Computed values

AlIn₂NP₂ [P3m1, no. 156]
functional: PBEsol
bulk modulus B: 86 GPa

Al₄AgCu₃Sc₈ [Pm-3m, no. 221]
functional: SevenNet-l3i5 (machine-learned potential)
bulk modulus B: 80 GPa

Pb₃S₂Se [Immm, no. 71]
functional: PBEsol
bulk modulus B: 58 GPa

Ga₄B₂Sb₅P [P1, no. 1]
functional: PET-MAD-S 1.6 (machine-learned potential)
bulk modulus B: 67 GPa

Zr₄CN₃ [Pm-3m, no. 221]
functional: PBE
bulk modulus B: 245 GPa

ordered AlAs₀.₇₅P₀.₂₅ [P-43m, no. 215]
functional: PBEsol+D3(BJ)
bulk modulus B: 80 GPa

ZrHf₂SSe₅ [Cm, no. 8]
functional: PET-OMAD-S+D3(BJ) (machine-learned potential)
bulk modulus B: 44 GPa

Co₃Ge₂S₂ [R-3m, no. 166]
functional: PET-OMat-S (machine-learned potential)
bulk modulus B: 108 GPa